Compound	Space group	System	Functional	Remark	Result
Ag2CdSnTe3S	Cm	interstitial Cu	the study of a defect (r2SCAN+rVV10, against HSE06's band edges)	-	formation energy of the defect with the Fermi level at mid-gap, under growth conditions that favour it 0.82 eV; midgap interstitial formation energy E$_{form}$ relative to the elemental phase 0.60 eV
rhombohedral Pd$_3$Se$_4$	R-3m	-	r2SCAN+rVV10	-	net magnetic moment μ 0.0 μB/atom
C$_2$InTi$_3$ MAX phase	-	-	r2SCAN	-	net magnetic moment μ 0.0 μB/atom
Ge2SeS	Pmc21	As on Se's site	a hydrogen-like model (on r2SCAN+rVV10's band mass)	a hydrogen-like estimate	defect acceptor level above the valence band edge 0.05 eV; trap depth of the deepest defect level, relative to the nearest band edge 0.05 eV
monoclinic S$_4$TaZr	P2/m	scheme: MBD-FI, parts: layers	HSE06+TS	-	HSE06+TS exfoliation energy 35.1 meV Å⁻²
Zr5TiN6	P63/mcm	(11-22) surface	r2SCAN	-	E$_{vac}$ − E$_F$ 3.6 eV
cubic Co$_7$Pd$_{24}$Sr	Pm-3m	(110)-oriented surface	r2SCAN	-	specific surface energy 1.6 J/m2
monoclinic HK$_3$S$_2$	P2$_1$/c	-	derived from HSE06, and from the study of self-trapping (r2SCAN+rVV10, with the carrier's self-interaction removed), with any spin-orbit correction	-	theoretical separation of the self-trapped hole level from the CBM (any SOC correction included in the gap) 1.96 eV
orthorhombic PdSmSn	Pnma	-	r2SCAN	-	mass per unit volume 9.09 g/cm^3; formation energy ΔE$_{cp}$ relative to the most competing phases -89 meV atom⁻¹; total DOS at the Fermi energy 0.54 per eV per atom
orthorhombic As$_3$Ba$_3$In	Pnma	-	HSE06	-	theoretical smallest valence-to-conduction band separation at the same k-point 1.07 eV; theoretical band-gap energy (incl. SOC) 0.99 eV
cubic CdNa	Fd-3m	(110)-oriented surface	r2SCAN	-	specific surface energy 0.4 J/m2
orthorhombic HfMnSi	Pnma	(201)-oriented surface	r2SCAN	-	E$_{vac}$ − E$_F$ 3.9 eV
orthorhombic AuCaRh	Imma	(110)-oriented surface	r2SCAN	-	specific surface energy 1.2 J/m2
tetragonal O$_{10}$Sr$_4$Ti$_3$	I4/mmm	start: r²SCAN	G₀W₀@r2SCAN	-	lowest direct QP gap from one-shot GW starting from r2SCAN 4.11 eV; minimum direct gap minus fundamental gap from G0W0 on top of r2SCAN 0.43 eV
ZrBi2	Pnnm	(120) surface	r2SCAN	-	E$_{vac}$ − E$_F$ 4.2 eV
WC-type ruthenium monoboride	-	-	PBEsol	-	elastic shear modulus 195 GPa; E-modulus 489 GPa
monoclinic N$_{48}$TeW$_7$Zr$_{24}$	Cm	-	r2SCAN	-	net magnetic moment μ 0.0 μB/atom
tetragonal CoZn$_3$	I4/mmm	-	r2SCAN	-	maximum local magnetic moment 1.28 μ_B; saturation magnetic polarisation J$_s$ 0.24 T; spin polarization ratio at the Fermi energy (absolute value) 53 %; min(E$_{non}$-FM) − E$_{FM}$ 10 meV per magnetic atom
orthorhombic Ga$_9$Ir$_3$Sm$_2$	Cmcm	-	r2SCAN	-	mass per unit volume 10.64 g/cm^3; formation energy ΔE$_{cp}$ relative to the most competing phases -63 meV atom⁻¹; total DOS at the Fermi energy 0.26 per eV per atom
cubic Al$_5$Ho$_3$O$_{12}$	Ia-3d	-	HSE06	4f levels left out	theoretical smallest valence-to-conduction band separation at the same k-point 6.36 eV; theoretical band-gap energy (incl. SOC) 6.32 eV
orthorhombic LaO$_9$Sb$_3$	Cmcm	-	HSE06	-	electron complexity factor (HSE06) 1; HSE06 electron effective mass along the lightest direction 0.34 m0; HSE06 conduction-band effective mass in the heavy-mass direction 0.39 m0; min[E$_{CB2}$(k) − E$_{CB1}$(k)] for k near the CBM (HSE06) 1.14 eV; assured electron complexity factor (HSE06) 1; assured DOS mass m$_d$* for electrons from HSE06 0.36 m0
monoclinic GeO$_6$Si$_2$	C2/c	-	r2SCAN	-	volume per atom 11 Å³/atom
orthorhombic In$_3$Ni$_5$Pb$_3$Rh	Pmm2	-	r2SCAN	-	theoretical band gap E$_g$ 0.0 eV
tetragonal GaLaZn$_3$	I4mm	-	r2SCAN	-	net magnetic moment μ 0.0 μB/atom